Simulation summary

compound & case & theory & remark & result \\
\hline
SiOCH, modeled as methylated amorphous SiO2 with 2.8 Si-CH3 and 1.4 OH per nm² & reaction O-H* + Ru(tmm)(CO)3 → O-Ru(CO)3(tmm·H)* (Ru(tmm)(CO)3 = tricarbonyl(trimethylenemethane)ruthenium) at a full inhibitor layer of (dimethylamino)trimethylsilane (bound by SiMe3(NMe2) + H* → SiC3H9* + C2H7N; 0.7 per nm²), supercell area of 1.45 nm² & optB88-vdW//r2SCAN+rVV10 & not checked against measurements; one patch of a glass that a learned potential made; the slab may have a lower form & transition-state energy referenced to the reactants at infinite separation 1.01 eV; activation barrier relative to the adsorbed state 1.75 eV; increase in TS energy caused by the inhibitor, relative to the uninhibited surface, each at its best site 0.79 eV; reaction energy before product desorption, relative to the separated reactants 0.11 eV \\
a-Al2O3 slab with 7.2 surface OH per nm² & reaction O-H* + MoO2Cl2 → O-MoO2Cl* + HCl at a full inhibitor layer of dichlorodimethylsilane (bound by SiMe2Cl2 + H* → SiC2H6Cl* + HCl; 3.6 per nm²), less one molecule per cell,, supercell area of 1.11 nm² & HSE06-D3(BJ)//r2SCAN+rVV10 & not checked against measurements; one patch of a glass that a learned potential made; the slab has a lower form & transition-state energy referenced to the reactants at infinite separation 0.54 eV; activation barrier relative to the adsorbed state 1.37 eV; reaction energy before product desorption, relative to the separated reactants 0.23 eV; E(separated products) − E(separated reactants) -0.11 eV \\
pristine W(110) & reaction LaCp3 → C15H14La* + H* (by C-H scission; LaCp3 = tris(cyclopentadienyl)lanthanum), supercell area of 1.13 nm² & rev-vdW-DF2//r2SCAN+rVV10 & r2SCAN+rVV10 missed its lab check on barriers; crowded by its periodic images & transition-state energy referenced to the reactants at infinite separation -2.95 eV \\
a-Si3N4 with 4.3 NH2/nm² and 4.3 NH/nm² & reaction [C5H7O2]* + RuCpEt(CO)2 → [C5H7O2]Ru(C5H5)Et(CO)* + CO (RuCpEt(CO)2 = dicarbonyl(cyclopentadienyl)(ethyl)ruthenium) at a full inhibitor layer of acetylacetone (enol) (bound by Hacac + NH2* → C5H7O2* + NH3; 3.4 per nm²), supercell area of 1.16 nm² & optB88-vdW//r2SCAN+rVV10 & not checked against measurements; an unconfirmed saddle; its edge-sharing tetrahedra may be unusually reactive; one patch of a glass that a learned potential made; the slab has a lower form & transition-state energy referenced to the reactants at infinite separation 1.30 eV; activation barrier relative to the adsorbed state 2.13 eV \\
pristine Ru(0001) & reaction Ru(dmbd)(CO)3 → C9H9O3Ru* + H* (by C-H scission; Ru(dmbd)(CO)3 = tricarbonyl(2,3-dimethylbutadiene)ruthenium) at a full inhibitor layer of butylphosphonic acid (bound by BuPO3H2 → PC4H10O3* + ½ H2; 5.7 per nm²), supercell area of 1.57 nm² & r2SCAN+rVV10 & not checked against measurements; a structure isn't fully relaxed; a surface atom is drawn up, over an unknown barrier; from a constrained structure, not a true saddle; the reference layer relaxed to a lower form & transition-state energy referenced to the reactants at infinite separation 7.82 eV; activation barrier relative to the adsorbed state 8.31 eV; increase in TS energy caused by the inhibitor, relative to the uninhibited surface, each at its best site 11.67 eV \\
bare TiN(100) & reaction [C4H9S]* + MoF6 → F* + [C4H9S]MoF5 at a full inhibitor layer of butanethiol (bound by BuSH → C4H9S* + ½ H2; 5.6 per nm²), less one molecule per cell,, 1.78 nm² cell & optB88-vdW//r2SCAN+rVV10 & not checked against measurements; from a constrained structure, not a true saddle; the products lie above the transition state; the reference layer relaxed to a lower form; the top may be a constrained point on the way into the layer & transition-state energy referenced to the reactants at infinite separation -0.96 eV \\
pristine Mo(110) & reaction MoCl5 → MoCl4* + Cl* at a full inhibitor layer of 1-hexyne (bound by BuCCH → C6H9* + ½ H2; 5.9 per nm²), less one molecule per cell,, supercell area of 1.54 nm² & optB88-vdW//r2SCAN+rVV10 & not checked against measurements; from a constrained structure, not a true saddle; the inhibitors move aside, over an unknown barrier; the top may be a constrained point on the way into the layer & transition-state energy referenced to the reactants at infinite separation -0.66 eV \\
a-HfO2 slab with 6.7 surface OH per nm² & reaction O-H* + Hf(NMe2)4 → O-Hf(NMe2)3* + HNMe2 (Hf(NMe2)4 = tetrakis(dimethylamido)hafnium) at a full inhibitor layer of bis(dimethylamino)dimethylsilane (bound by SiMe2(NMe2)2 + H* → SiC4H12N* + C2H7N; 1.7 per nm²), less one molecule per cell,, supercell area of 1.19 nm² & r2SCAN+rVV10 & not checked against measurements; one patch of a glass that a learned potential made; other bonds change too & transition-state energy referenced to the reactants at infinite separation -1.64 eV; increase in TS energy caused by the inhibitor, relative to the uninhibited surface, each at its best site 0.41 eV; reaction energy before product desorption, relative to the separated reactants -2.06 eV; E(separated products) − E(separated reactants) -1.95 eV \\